Simulation summary

When an O atom (bonded to 1 Ga and 3 Zn; 3.67 Å from the defect) at interstitial H (charge -1; as a hydroxyl; nearest metals Zn at 2.3 Å, Zn at 2.5 Å, Zn at 2.5 Å, Zn at 2.6 Å and Zn at 2.9 Å) in amorphous indium gallium zinc oxide with an atomic ratio of In:Ga:Zn = 1:1:4 is calculated with LAK on r2SCAN geometries (remark: such values missed their lab check; a learned potential made the glass; metals trap two of the electrons, and in HSE06 such forms are almost never as stable as charge +1; includes a lasting rearrangement of the glass), the nuclear quadrupole coupling constant C_Q of ¹⁷O is -1.86 MHz.

We ran PBEsol on polar orthorhombic (Pca21) HfO2 with Sr on 6.25% of the cation sites and Mo on 6.25% of the cation sites (stress-free, one quasi-random Hf28Sr2Mo2O64 cell, single domain, axis 1 the long one and 3 along the polarization as counted from fluorite) (remark: not checked against measurements; uncertain, as one strain is very soft) and found that its piezoelectric strain coefficient d33 is -2.6 pm/V, its piezoelectric strain coefficient d31 is -6.0 pm/V, its piezoelectric strain coefficient d32 is -1.8 pm/V, its piezoelectric strain coefficient d15 is -3.7 pm/V and its piezoelectric strain coefficient d24 is 9.3 pm/V.

When the band of the O-H stretch of OH bonded to Mg and Si (one mode per cell) at the reacting site after the step Mg-O-H* + HfCl4 → Mg-O-HfCl3* + HCl (earlier: MgCp2 binds at O-H and loses Cp as CpH, then H2O replaces the grafted group's Cp with OH, releasing CpH) on α-cristobalite SiO2(101) with 4.9 single silanols per nm² (1.6 nm² cell) is calculated with PBEsol (remark: not checked against measurements; the product may have lower forms; rough, from few k-points), the absolute IR intensity A per cell (E ∥ surface, both directions summed) is 460 km/mol.

When the reaction Ti(OiPr)4 → Ti(OiPr)3* + OiPr* (dissociative adsorption) on bare monoclinic ZrO2(-111) (1.33 nm² cell) is calculated with r2SCAN+rVV10 (remark: charges from the smooth valence density), the combined Bader charge of the gas-phase-derived atoms in the adsorbed product state is -0.11 e.

When the dissociation of adsorbed OH into adsorbed H and O on the Si-terminated (112) surface of tetragonal WSi2 precovered with 14.5 O per nm² (1.24 nm² of surface per periodic cell) is calculated with r2SCAN+rVV10//rev-vdW-DF2 (remark: not checked against measurements; the surface itself rearranges; the layer rearranges into a higher form than its reference, and a lower one may exist; the layer rearranges into a lower form than its reference; the layer has a lower arrangement that the search missed; may include a further rebuilding of the surface), the ΔE_rxn (species adsorbed separately) is -0.23 eV.

We ran DD-PBE0 on HSE06 geometries on Fe_Ga–Li_Ga in monoclinic gallium(III) oxide (charge -1, spin 2, on the Ga site with 4 O at a mean 1.84 Å and the Ga site with 6 O at a mean 2.00 Å, about C1 symmetry, nucleus: O with 3 Ga at 1.88 to 2.09 Å and 1 Fe at 2.01 Å, 2.01 Å from the atom with the most spin) and found that its isotropic hyperfine interaction with the oxygen-17 nucleus is -9.61 MHz, its anisotropic ¹⁷O hyperfine coupling constant b (A∥ = a + 2b) is -2.04 MHz, its ¹⁷O quadrupole coupling constant is -2.09 MHz and its net spin within the atom's Voronoi cell is 0.042 electrons.

When Ga_La in hexagonal lanthana is calculated with DD-RSH-CAM (remark: r2SCAN misplaces the host's 4f levels; the carriers may be the host's own; a charge may not be stable; the host's gap may be too wide), the (3+/2+) defect level above the top of the valence band is 1.47 eV, the (3+/2+) defect level below the bottom of the conduction band is 4.76 eV, the (2+/0) defect level above the top of the valence band is 1.84 eV and the (2+/0) defect level below the bottom of the conduction band is 4.39 eV.

We ran PBEsol with a finer k-mesh on r2SCAN+rVV10 geometries on a short-circuited metal-ferroelectric-metal capacitor with (001)-oriented Pca21 Hf0.5Zr0.5O2 and RuAl(110) electrodes (8 cation planes thick, ordered alloy, CsCl-type RuAl strained to fit the film, abrupt single-domain model, polarization counted from cubic fluorite, with 1 O added for each outermost cation at its top interface, polarized toward the top interface) (remark: not checked against measurements; includes any change in the interface's reconstruction) and found that its uncorrected reaction energy for adding oxygen to the stoichiometric interface from O2 at 0 K is -3.60 eV per O added.